Computed values

Al<sub>3</sub>GaS<sub>6</sub> (aluminum gallium sulfide) (#146) by WC -> calculated band gap 1.80 eV
δ-MoN (P63mc) by rev-vdW-DF2 -> DOS within ~0.4 eV of E<sub>F</sub> 0.410 states/eV per atom, relative energy vs. the P63/mmc polymorph -10.58 meV atom⁻¹
TiVSi (titanium vanadium silicide) (#160), P = 3 GPa by r²SCAN -> atomic volume 15.3 Å^3/atom
Na<sub>2</sub>TaNbO<sub>6</sub> (sodium tantalum niobium oxide) (#146), -3% equibiaxial strain in (0001) by PBE -> atomic volume 11.8 Å^3/atom
Ti2Mo2S3Se5 (P3m1) by GFN1-xTB (tight binding) (remark: doubtful: it relaxed to a cell whose proportions differ from the given one's by over 8%; without LO-TO splitting) -> top zone-centre optical mode 355 cm-1
ZnSe (zinc selenide) (#186), lattice fixed to that of ZnS by r2SCAN+rVV10 -> calculated band gap 2.55 eV [expt.: unstrained ZnSe (cubic, F-43m): band gap = 2.67 eV (300 K)]
Sn2PtS5Se (P3m1), +0.5% uniaxial strain along [0001] by PBE+D3(BJ) (remark: doubtful) -> reciprocal of the direction-averaged inverse hole effective mass 1.126 mₑ
In<sub>2</sub>GeSiO<sub>7</sub> (#8), +2.25% [001]/[010] shear strain by PBEsol -> calculated direct band gap 2.544 eV
Cd<sub>4</sub>Mg<sub>2</sub>SeTe<sub>5</sub> (#25) by PBEsol -> electron effective mass m* 0.10 mₑ
Fe<sub>2</sub>AsI, two-dimensional crystal, uniaxially strained in-plane by +1%, normal to a shortest lattice vector, remaining dimensions unchanged by HSE06 -> calculated band gap 0.00 eV
HfZr2GeS8 (Pmm2) by HSEsol -> calculated band gap 0.82 eV
MgZnGe2O6 (R3) by rigid-ion Morse (force field) -> VRH shear modulus G 89.68 GPa, Young's modulus (Voigt–Reuss–Hill average) 232.3 GPa, elastic stiffness coefficient c<sub>11</sub> 383.4 GPa, elastic stiffness coefficient c<sub>12</sub> 147.9 GPa, elastic stiffness coefficient c<sub>13</sub> 88.78 GPa, elastic stiffness coefficient c<sub>33</sub> 309.0 GPa
PdBr2, sheet, on the lattice of NiBr2 by HSE06 (remark: doubtful: this k-mesh is coarse for a metal) -> work function 5.70 eV
NbLiP<sub>3</sub>O<sub>10</sub>H (#5) by r²SCAN (remark: doubtful: it includes the strain energy of another functional's geometry) -> formation energy from the elements -2.10 eV per atom
InSb (indium antimonide) (#71) by PBE -> DOS within ~0.2 eV of E<sub>F</sub> 0.391 states/eV per atom, average Fermi velocity 12.43 10⁵ m/s
RbOs<sub>2</sub>O<sub>6</sub> (rubidium osmium oxide) (#227) by PBEsol -> a 10.15 Å, ρ 7.146 g/cm³, mean NN distance 2.049 Å, min. Os–1NN distance 1.912 Å, longest Os–neighbour distance in the first coordination sphere 1.912 Å [expt.: a = 10.114 Å (β-pyrochlore)]